Computed values

Q: What does HSE06 ΔSCF give for a Si atom (bonded to 4 O at 1.60 to 1.62 Å; bonded to the added O; 0.3 Å into the Si from the interface) at interstitial O (charge 0; 0.1 Å into the Si from the interface) in a stack of SiO2 on Si(001) under 1.5% biaxial compression (remark: atoms' shifts narrowly missed their lab check; one small model of the interface; the frozen core made Si's shifts 12% too large in test molecules)?
A: The Si 2p binding energy shift with respect to the average in the interior of defect-free silicon is 3.16 eV.

Task: estimate the r2SCAN ΔSCF on HSE06 geometries result for a Si atom (bonded to 3 C at 1.89 to 1.94 Å and 1 Si at 2.43 Å; 1.5 Å from the defect's centre; 0.7 Å into the 4H-SiC from the interface) at an O vacancy (charge 0; 0.6 Å into the amorphous SiO2 from the interface) in a stack of SiO2/4H-SiC(11-20) (remark: atoms' shifts narrowly missed their lab check; one small model of the interface; the frozen core made Si's shifts 12% too large in test molecules).
Answer: shift in the silicon 2p core-electron binding energy from its mean inside the pristine 4H-SiC -0.09 eV